{"compound": "amorphous InGaZnO4 of low density (5.53 g/cm³)", "system": "O atom (neighbours Zn at 1.98 Å (which has 4 O), Zn at 2.00 Å (4 O), In at 2.16 Å (5 O), In at 2.20 Å (6 O)), defect-free, quenched sample 7, 1 eV broadening, energy scale calibrated to ZnO's measured peak", "method": "r²SCAN with half a core hole", "remark": "such values missed their lab check; a learned potential made the glass", "onset of the O K-edge absorption (where the cross-section reaches 0.25 Mb) [eV]": 532.07, "centroid of the O K-edge absorption (over 528 to 548 eV) [eV]": 538.43, "peak energy of the O K-edge absorption (1st of 2 peaks) [eV]": 534.0, "peak energy of the O K-edge absorption (2nd of 2 peaks) [eV]": 536.7}